Simulation summary

| crystal | space group | case | functional | remark | result |
|---|---|---|---|---|---|
| cubic ScAlO3 (scandium orthoaluminate) | Pm-3m, No. 221 | - | GGA-PBEsol | without LO-TO splitting | highest phonon wavenumber at q = 0 (without LO–TO splitting) 893 1/cm |
| monoclinic ZnCd2MgTe4 | Cm, No. 8 | - | GGA-PBE | - | shortest Cd nearest-neighbour distance 2.842 Å; longest center-to-vertex distance in the Cd coordination polyhedron 2.863 Å |
| trigonal AlAsO4 (aluminium arsenate) | P3121, No. 152 | +0.8% axial strain in the [0001] direction | GGA-PBE | - | calculated minimum direct band gap 3.854 eV |
| trigonal Cd6S5Se | P3m1, No. 156 | - | GGA-PBE | without LO-TO splitting | highest phonon wavenumber at q = 0 (without LO–TO splitting) 289 1/cm |